DFT results

Crystal; Symmetry; Theory; Result
Ge₅STe₄; I4/mmm; PET-OMat-S (machine-learned potential); heat of formation -0.07 eV/atom
IrTe2; P-3m1; PBE+D3(BJ); "DOS at the Fermi level 0.579 states/eV per atom; average electron speed at the Fermi level 6.028 10⁵ m/s"